First-principles data

Formula, Space group, Case, measured, Functional, Result
ScTiNi2, "P4/mmm, #123", -, -, PBEsol, bulk modulus 138 GPa
MoSe2, "Pa-3, #205", -, MoSe2 (P63/mmc): band gap = 1.1 eV (n-type), HISS, calculated band gap 0.00 eV
MgCdSe2, R3m, -, -, DD-r²SCANH, calculated smallest direct gap 2.774 eV
HfMoGe4, "C2/m, #12", -, -, PET-OMat-S (machine-learned potential), volume 16.7 Å³/atom
La2Co4Ge3As, Amm2, -, -, PBEsol, net magnetic moment 0.21 μB/atom
CrMo3Ru2, "R-3m, #166", (11-20) in-plane biaxial strain of -2.4%, -, TM, "density of states within about 0.2 eV of the Fermi level 0.681 states/eV per atom; energy relative to the unstrained cell 26.65 meV/atom; mean in-plane stress, positive in tension -12.10 GPa"
TaTi2Mo9, "Immm, #71", -, -, r²SCAN+SOC, formation energy -0.14 eV/atom
Y3GeC, "Pm-3m, #221", -, -, r²SCAN, calculated band gap 0.00 eV
CdO, "I4/m, #87", uniaxially strained by +3.6% along [100], "unstrained CdO (phase not stated): smallest direct gap = 2.28 eV (100 K, thermoreflectance)", MS-B86bl, calculated smallest direct gap 0.457 eV
Nb3Rh, "Fm-3m, #225", -, -, PBEsol, density of states within about 0.2 eV of the Fermi level 0.665 states/eV per atom; mean Fermi velocity 3.611 10⁵ m/s
Pd5Mn, "Cmmm, #65", -, -, optB86b-vdW, volume 14.7 Å³/atom
Cd2HfSnO6, R3, +1.5% biaxial strain in the (0001) plane, -, optB88-vdW, calculated smallest direct gap 1.911 eV
LiInS2, P3m1, -, -, PET-OMat-S (machine-learned potential), lowest optical phonon at the zone centre (negative if imaginary) 100.6 cm⁻¹
Cs5CuSb2, R-3m, -, -, r²SCAN+D3(BJ)-ATM, mean electron effective mass 0.49 m_e
TiCr5Ga2, "P-4m2, #115", -, -, SOGGA11, density of states within about 0.2 eV of the Fermi level 0.884 states/eV per atom
HfZrNbTe6, P3m1, -, -, LDA (VWN), density of states within about 0.2 eV of the Fermi level 0.494 states/eV per atom